First-principles data

* monoclinic PtNiGeSi in P2₁/m, (0 1 0)-oriented surface, t_film = 3.5 Å: DFT-r2SCAN work function 4.6 eV
* cubic HfRh₃ in Pm3̄m, neutral H interstitial defect (Hᵢ), 32-atom simulation cell: vdW-DF-cx density of states within about 0.4 eV of the Fermi level 0.853 states/eV per atom
* β-trilithium phosphate, neutral vacant O site (Va_{O}) (site 1 of 3), 32-atom simulation cell: DFT-PBE largest shift of a host atom 0.169 Å
* CuPt-type Ga₂AsSb: PET-OMAD-S (machine-learned potential) volume 26 Å³ per atom